DFT results

[LDA] Pd2CuAl in P-6m2, at 4 GPa: average volume per atom = 13.1 Å^3/atom
[PBEsol] TiSi in P63/mmc: average volume per atom = 16.4 Å^3/atom